Simulation summary

Formula & Functional & Remark & Result \\
\hline
P-6m2 GaSe(0001) on P41212 SiO2(101) & r²SCAN+rVV10 with HSE06 band edges & - & valence-band edge of GaSe above that of SiO$_{2}$ 3.50 eV; conduction-band edge of GaSe above that of SiO$_{2}$ -2.28 eV \\
Ar(111) (Fm$\bar{3}$m)/ZrO$_{2}$(110) (P2$_{1}$/c) junction & r²SCAN+rVV10 with HSE06 band edges & - & valence-band edge of Ar above that of ZrO$_{2}$ -4.48 eV; conduction-band edge of Ar above that of ZrO$_{2}$ 0.727 eV \\
Li$_{2}$Se(111) (Fm$\bar{3}$m)/KInTe$_{2}$(110) (I4/mcm) junction, fit 2 & r²SCAN+rVV10 with HSE06 band edges & - & valence-band edge of Li$_{2}$Se above that of KInTe$_{2}$ -0.816 eV; conduction-band edge of Li$_{2}$Se above that of KInTe$_{2}$ 1.25 eV \\
KF(100) (Fm$\bar{3}$m)/CsO(010) (Immm) junction, fit 4 & r²SCAN+rVV10 with HSE06 band edges & - & valence-band edge of KF above that of CsO -4.64 eV; conduction-band edge of KF above that of CsO 0.529 eV \\
LiF(100) (Fm$\bar{3}$m)/Pr$_{2}$O$_{3}$(0001) (P$\bar{3}$m1) junction & r²SCAN+rVV10 with HSE06 band edges & 4f levels left out & valence-band edge of LiF above that of Pr$_{2}$O$_{3}$ -3.07 eV; conduction-band edge of LiF above that of Pr$_{2}$O$_{3}$ 3.59 eV \\
CaO(100) (Fm$\bar{3}$m)/Zn$_{3}$Mo$_{2}$O$_{9}$(101) (P2$_{1}$/m) junction & r²SCAN+rVV10 with HSE06 band edges & - & valence-band edge of CaO above that of Zn$_{3}$Mo$_{2}$O$_{9}$ 0.711 eV; conduction-band edge of CaO above that of Zn$_{3}$Mo$_{2}$O$_{9}$ 1.62 eV \\
NaBr(100) (Fm$\bar{3}$m)/BaAgSb(0001) (P6$_{3}$/mmc) junction, fit 2 & r²SCAN+rVV10 with HSE06 band edges & - & valence-band edge of NaBr above that of BaAgSb -4.89 eV; conduction-band edge of NaBr above that of BaAgSb 0.0882 eV \\
Fm-3m MgO(100) on Fm-3m MgSe(100), fit 2 & r²SCAN+rVV10 with HSE06 band edges & - & valence-band edge of MgO above that of MgSe -1.53 eV; conduction-band edge of MgO above that of MgSe 2.63 eV \\
LaOCl(001) (P4/nmm)/LiCl(100) (Fm$\bar{3}$m) junction & r²SCAN+rVV10 with HSE06 band edges & - & valence-band edge of LaOCl above that of LiCl -0.225 eV; conduction-band edge of LaOCl above that of LiCl -2.52 eV \\
P41212 SiO2(100) on Cmcm Al2TiO5(010) & r²SCAN+rVV10 with HSE06 band edges & - & valence-band edge of SiO$_{2}$ above that of Al$_{2}$TiO$_{5}$ -0.938 eV; conduction-band edge of SiO$_{2}$ above that of Al$_{2}$TiO$_{5}$ 1.90 eV \\
Ar(110) (Fm$\bar{3}$m)/Lu$_{2}$O$_{3}$(110) (Ia$\bar{3}$) junction & r²SCAN+rVV10 with HSE06 band edges & - & valence-band edge of Ar above that of Lu$_{2}$O$_{3}$ -5.21 eV; conduction-band edge of Ar above that of Lu$_{2}$O$_{3}$ -0.511 eV \\
R-3m YOF(0001) on P-3m1 La2O3(0001) & r²SCAN+rVV10 with HSE06 band edges & - & valence-band edge of YOF above that of La$_{2}$O$_{3}$ 0.312 eV; conduction-band edge of YOF above that of La$_{2}$O$_{3}$ 1.70 eV \\
MgBr$_{2}$(0001) (P$\bar{3}$m1)/Ag$_{2}$GeS$_{3}$(110) (Cmc2$_{1}$) junction, fit 2 & r²SCAN+rVV10 with HSE06 band edges & - & valence-band edge of MgBr$_{2}$ above that of Ag$_{2}$GeS$_{3}$ -1.65 eV; conduction-band edge of MgBr$_{2}$ above that of Ag$_{2}$GeS$_{3}$ 2.19 eV \\
CuI(110) (F$\bar{4}$3m)/RuP$_{2}$(101) (Pnnm) junction, fit 2 & r²SCAN+rVV10 with HSE06 band edges & - & valence-band edge of CuI above that of RuP$_{2}$ -0.326 eV; conduction-band edge of CuI above that of RuP$_{2}$ 1.18 eV \\
Fm-3m CaS(100) on P63/m LaBr3(10-11) & r²SCAN+rVV10 with HSE06 band edges & - & valence-band edge of CaS above that of LaBr$_{3}$ 1.31 eV; conduction-band edge of CaS above that of LaBr$_{3}$ 0.303 eV \\
LiCl(100) (Fm$\bar{3}$m)/CaO$_{2}$(001) (I4/mmm) junction & r²SCAN+rVV10 with HSE06 band edges & - & valence-band edge of LiCl above that of CaO$_{2}$ -1.22 eV; conduction-band edge of LiCl above that of CaO$_{2}$ 1.56 eV \\
Fd-3m Y2Ti2O7(110) on C2221 Y3TaO7(100) & r²SCAN+rVV10 with HSE06 band edges & - & valence-band edge of Y$_{2}$Ti$_{2}$O$_{7}$ above that of Y$_{3}$TaO$_{7}$ -0.732 eV; conduction-band edge of Y$_{2}$Ti$_{2}$O$_{7}$ above that of Y$_{3}$TaO$_{7}$ -1.30 eV \\
BN(0001) (P6$_{3}$/mmc)/CuGaS$_{2}$(101) (I$\bar{4}$2d) junction & r²SCAN+rVV10 with HSE06 band edges & - & valence-band edge of BN above that of CuGaS$_{2}$ -0.686 eV; conduction-band edge of BN above that of CuGaS$_{2}$ 2.65 eV \\
CaO$_{2}$H$_{2}$(0001) (P$\bar{3}$m1)/Sr$_{3}$SiO$_{5}$(101) (P4/ncc) junction & r²SCAN+rVV10 with HSE06 band edges & - & valence-band edge of CaO$_{2}$H$_{2}$ above that of Sr$_{3}$SiO$_{5}$ -1.10 eV; conduction-band edge of CaO$_{2}$H$_{2}$ above that of Sr$_{3}$SiO$_{5}$ -0.566 eV \\
NaBr(100) (Fm$\bar{3}$m)/ZnIn$_{2}$Se$_{4}$(100) (I$\bar{4}$) junction & r²SCAN+rVV10 with HSE06 band edges & - & valence-band edge of NaBr above that of ZnIn$_{2}$Se$_{4}$ -0.196 eV; conduction-band edge of NaBr above that of ZnIn$_{2}$Se$_{4}$ 3.33 eV \\
I41/amd TiO2(101) on I-42d CuAlS2(110) & r²SCAN+rVV10 with HSE06 band edges & - & valence-band edge of TiO$_{2}$ above that of CuAlS$_{2}$ -2.55 eV; conduction-band edge of TiO$_{2}$ above that of CuAlS$_{2}$ -2.09 eV \\
P63mc CdBr2(0001) [4H polytype] on R-3m Bi2Se3(0001) & r²SCAN+rVV10 with HSE06 band edges & - & valence-band edge of CdBr$_{2}$ above that of Bi$_{2}$Se$_{3}$ -2.06 eV; conduction-band edge of CdBr$_{2}$ above that of Bi$_{2}$Se$_{3}$ 1.61 eV \\
Fm-3m NaCl(100) on Fdd2 Ba3P4(010) & r²SCAN+rVV10 with HSE06 band edges & - & valence-band edge of NaCl above that of Ba$_{3}$P$_{4}$ -4.02 eV; conduction-band edge of NaCl above that of Ba$_{3}$P$_{4}$ 1.59 eV \\
P-3m1 AgScSe2(10-12) on P21/m In6S7(001) & r²SCAN+rVV10 with HSE06 band edges & - & valence-band edge of AgScSe$_{2}$ above that of In$_{6}$S$_{7}$ 0.425 eV; conduction-band edge of AgScSe$_{2}$ above that of In$_{6}$S$_{7}$ 1.07 eV \\
SrTiO$_{3}$(110) (Pm$\bar{3}$m)/La$_{2}$Si$_{2}$O$_{7}$(011) (P2$_{1}$/c) junction & r²SCAN+rVV10 with HSE06 band edges & - & valence-band edge of SrTiO$_{3}$ above that of La$_{2}$Si$_{2}$O$_{7}$ -0.165 eV; conduction-band edge of SrTiO$_{3}$ above that of La$_{2}$Si$_{2}$O$_{7}$ -3.78 eV \\
I-42m Cu2ZnGeS4(001) grown on R-3m Bi2Te3(0001) & r²SCAN+rVV10 with HSE06 band edges & - & valence-band edge of Cu$_{2}$ZnGeS$_{4}$ above that of Bi$_{2}$Te$_{3}$ 0.302 eV; conduction-band edge of Cu$_{2}$ZnGeS$_{4}$ above that of Bi$_{2}$Te$_{3}$ 1.70 eV \\
PbSb$_{2}$O$_{6}$(10$\bar{1}$1) (P$\bar{3}$1m)/CdS(10$\bar{1}$0) (P6$_{3}$mc) junction & r²SCAN+rVV10 with HSE06 band edges & - & valence-band edge of PbSb$_{2}$O$_{6}$ above that of CdS -0.490 eV; conduction-band edge of PbSb$_{2}$O$_{6}$ above that of CdS 0.533 eV \\
SiO$_{2}$(100) (P4$_{1}$2$_{1}$2)/KLuS$_{2}$(10$\bar{1}$4) (R$\bar{3}$m) junction & r²SCAN+rVV10 with HSE06 band edges & - & valence-band edge of SiO$_{2}$ above that of KLuS$_{2}$ -2.62 eV; conduction-band edge of SiO$_{2}$ above that of KLuS$_{2}$ 1.66 eV \\
Pna21 MgGeN2(100) on P-3m1 CaMg2N2(10-11) & r²SCAN+rVV10 with HSE06 band edges & - & valence-band edge of MgGeN$_{2}$ above that of CaMg$_{2}$N$_{2}$ -1.04 eV; conduction-band edge of MgGeN$_{2}$ above that of CaMg$_{2}$N$_{2}$ -0.182 eV \\
PbF$_{2}$(111) (Fm$\bar{3}$m)/Ge(111) (Fd$\bar{3}$m) junction & r²SCAN+rVV10 with HSE06 band edges & - & valence-band edge of PbF$_{2}$ above that of Ge -2.84 eV; conduction-band edge of PbF$_{2}$ above that of Ge 1.92 eV \\
LiF(100) (Fm$\bar{3}$m)/ZnTe(110) (F$\bar{4}$3m) junction, fit 2 & r²SCAN+rVV10 with HSE06 band edges & - & valence-band edge of LiF above that of ZnTe -4.16 eV; conduction-band edge of LiF above that of ZnTe 5.66 eV \\
GeO$_{2}$(10$\bar{1}$0) (P3$_{1}$21)/PbZrO$_{3}$(011) (Pbam) junction & r²SCAN+rVV10 with HSE06 band edges & - & valence-band edge of GeO$_{2}$ above that of PbZrO$_{3}$ -1.84 eV; conduction-band edge of GeO$_{2}$ above that of PbZrO$_{3}$ 0.0591 eV \\